Computed values

Within r²SCAN, monoclinic YSc2N3 in C2/c is found to have a volume per atom of 12.6 A^3/atom. Within PBE+D3(BJ), InAlSe2Te in Cm is found to have a volume per atom of 25.5 A^3/atom. InGa2B3N6 in P3m1 (at 3 GPa) was studied in PET-MAD-S 1.6 (machine-learned potential), where its volume per atom equals 9.1 A^3/atom. orthorhombic Ge2Si3 in Imm2 was studied in r²SCAN, where its volume per atom equals 21.1 A^3/atom.